MACE-MPA-0 (machine-learned potential) gives a (11-20) slab of HfZrB4 (space group P6/mmm) (9.4 Å thick film) a specific surface energy of 3.03 J m⁻².
HSE predicts that a (100) slab of Ga3Al2As2Sb3 (space group I-4m2) (4.2 Å thick film) (remark: doubtful: the cells may differ in a second way, such as a distortion that only some of them made, so their differences needn't come from the stated change) has a specific surface energy of 0.49 J m⁻².
BLYP gives the (110) surface of gamma-CuI (space group F-43m) (8.4 Å film) a specific surface energy of 0.07 J m⁻².
r²SCAN predicts that a (001) slab of Ba2Si (space group Pnma) (10.0 Å thick film) has a specific surface energy of 0.44 J m⁻².